First-principles data

When CrB-type ThPt is calculated with r2SCAN, the resistivity rise at 300 K is 0.34 % per K, the resistivity at 77 K is 3.3 μΩ cm, the resistivity of 8nm wire along best of three axes at 300 K is 25 μΩ cm, the current weighted mean free path at 300 K is 9.2 nm, the Drude lifetime at 300 K is 13 fs and the electronic thermal conductivity by Wiedemann Franz at 300 K is 50 W/(m K). We ran PBEsol with spin–orbit coupling on Ti2MnPt in P4/mmm, #123 and found that its resistivity rise at 300 K is 0.36 % per K, its resistivity at 77 K is 6.4 μΩ cm, its resistivity of 8nm wire along best of three axes at 300 K is 41 μΩ cm, its current weighted mean free path at 300 K is 3.4 nm, its Drude lifetime at 300 K is 7.6 fs and its electronic thermal conductivity by Wiedemann Franz at 300 K is 20 W/(m K). We ran r2SCAN on Ti7SiN8 in Fm-3m, #225 and found that its resistivity rise at 300 K is 0.42 % per K, its resistivity at 77 K is 3.0 μΩ cm, its resistivity of 8nm wire along best of three axes at 300 K is 41 μΩ cm, its current weighted mean free path at 300 K is 2.6 nm, its Drude lifetime at 300 K is 4.9 fs and its electronic thermal conductivity by Wiedemann Franz at 300 K is 21 W/(m K). We ran r2SCAN on YB in Cmcm, #63 and found that its resistivity rise at 300 K is 0.42 % per K, its resistivity at 77 K is 2.7 μΩ cm, its resistivity of 8nm wire along best of three axes at 300 K is 19 μΩ cm, its current weighted mean free path at 300 K is 6.0 nm, its Drude lifetime at 300 K is 11 fs and its electronic thermal conductivity by Wiedemann Franz at 300 K is 33 W/(m K). We ran r2SCAN on Zr2Zn3Ga3 in Pmmm, #47 and found that its resistivity rise at 300 K is 0.36 % per K, its resistivity at 77 K is 1.4 μΩ cm, its resistivity of 8nm wire along best of three axes at 300 K is 29 μΩ cm, its current weighted mean free path at 300 K is 16 nm, its Drude lifetime at 300 K is 17 fs and its electronic thermal conductivity by Wiedemann Franz at 300 K is 74 W/(m K). When Ca2Ni2Zn3 in C2/m, #12 is calculated with r2SCAN, the resistivity rise at 300 K is 0.35 % per K, the resistivity at 77 K is 3.1 μΩ cm, the resistivity of 8nm wire along best of three axes at 300 K is 24 μΩ cm, the current weighted mean free path at 300 K is 7.9 nm, the Drude lifetime at 300 K is 13 fs and the electronic thermal conductivity by Wiedemann Franz at 300 K is 41 W/(m K). When LaCo2B2 in I4/mmm is calculated with r2SCAN, the resistivity rise at 300 K is 0.42 % per K, the resistivity at 77 K is 2.9 μΩ cm, the resistivity of 8nm wire along best of three axes at 300 K is 31 μΩ cm, the current weighted mean free path at 300 K is 6.9 nm, the Drude lifetime at 300 K is 14 fs and the electronic thermal conductivity by Wiedemann Franz at 300 K is 32 W/(m K). When HfTiN2 in R-3m is calculated with PBEsol with spin–orbit coupling, the resistivity rise at 300 K is 0.43 % per K, the resistivity at 77 K is 1.6 μΩ cm, the resistivity of 8nm wire along best of three axes at 300 K is 25 μΩ cm, the current weighted mean free path at 300 K is 4.3 nm, the Drude lifetime at 300 K is 5.4 fs and the electronic thermal conductivity by Wiedemann Franz at 300 K is 42 W/(m K). We ran PBEsol with spin–orbit coupling on CaYPt2 in P4/mmm, #123 and found that its resistivity rise at 300 K is 0.34 % per K, its resistivity at 77 K is 1.8 μΩ cm, its resistivity of 8nm wire along best of three axes at 300 K is 14 μΩ cm, its current weighted mean free path at 300 K is 15 nm, its Drude lifetime at 300 K is 17 fs and its electronic thermal conductivity by Wiedemann Franz at 300 K is 87 W/(m K). We ran r2SCAN on CoPdP in P4/nmm, #129 and found that its resistivity rise at 300 K is 0.37 % per K, its resistivity at 77 K is 3.8 μΩ cm, its resistivity of 8nm wire along best of three axes at 300 K is 63 μΩ cm, its current weighted mean free path at 300 K is 17 nm, its Drude lifetime at 300 K is 32 fs and its electronic thermal conductivity by Wiedemann Franz at 300 K is 30 W/(m K). When Ag3Sn in Imm2 is calculated with r2SCAN, the resistivity rise at 300 K is 0.34 % per K, the resistivity at 77 K is 2.0 μΩ cm, the resistivity of 8nm wire along best of three axes at 300 K is 18 μΩ cm, the current weighted mean free path at 300 K is 13 nm, the Drude lifetime at 300 K is 10 fs and the electronic thermal conductivity by Wiedemann Franz at 300 K is 79 W/(m K). When Nd2Zn17 in R-3m, #166 is calculated with r2SCAN, the resistivity rise at 300 K is 0.35 % per K, the resistivity at 77 K is 3.2 μΩ cm, the resistivity of 8nm wire along best of three axes at 300 K is 39 μΩ cm, the current weighted mean free path at 300 K is 12 nm, the Drude lifetime at 300 K is 15 fs and the electronic thermal conductivity by Wiedemann Franz at 300 K is 41 W/(m K). We ran r2SCAN on Zr5ZnSb3 in P63/mcm and found that its resistivity rise at 300 K is 0.36 % per K, its resistivity at 77 K is 7.5 μΩ cm, its resistivity of 8nm wire along best of three axes at 300 K is 57 μΩ cm, its current weighted mean free path at 300 K is 6.3 nm, its Drude lifetime at 300 K is 16 fs and its electronic thermal conductivity by Wiedemann Franz at 300 K is 15 W/(m K). When PdAu2Zn2 in R-3m, #166 is calculated with r2SCAN, the resistivity rise at 300 K is 0.34 % per K, the resistivity at 77 K is 2.0 μΩ cm, the resistivity of 8nm wire along best of three axes at 300 K is 19 μΩ cm, the current weighted mean free path at 300 K is 15 nm, the Drude lifetime at 300 K is 11 fs and the electronic thermal conductivity by Wiedemann Franz at 300 K is 81 W/(m K). When Zr3Rh in Cmcm is calculated with r2SCAN, the resistivity rise at 300 K is 0.35 % per K, the resistivity at 77 K is 16 μΩ cm, the resistivity of 8nm wire along best of three axes at 300 K is 74 μΩ cm, the current weighted mean free path at 300 K is 2.4 nm, the Drude lifetime at 300 K is 6.0 fs and the electronic thermal conductivity by Wiedemann Franz at 300 K is 8.7 W/(m K). We ran r2SCAN on V2Mo5 in C2/m, #12 and found that its resistivity rise at 300 K is 0.39 % per K, its resistivity at 77 K is 0.52 μΩ cm, its resistivity of 8nm wire along best of three axes at 300 K is 15 μΩ cm, its current weighted mean free path at 300 K is 15 nm, its Drude lifetime at 300 K is 17 fs and its electronic thermal conductivity by Wiedemann Franz at 300 K is 130 W/(m K).